Calculations on I-Cu$_2$WSe$_4$ with DD-r2SCANH with spin-orbit coupling yield a calculated VBM–CBM gap of 2.09 eV.
Calculations on CaPb$_3$Te$_4$ (space group #65) with HSE06 yield a calculated VBM–CBM gap of 1.37 eV.
With HSE06 with spin-orbit coupling, we obtain for orthorhombic BiSbSe$_3$ a calculated VBM–CBM gap of 0.96 eV.
With HSE06, we obtain for Ba5In2O2 (space group C2/m) a calculated VBM–CBM gap of 0.00 eV.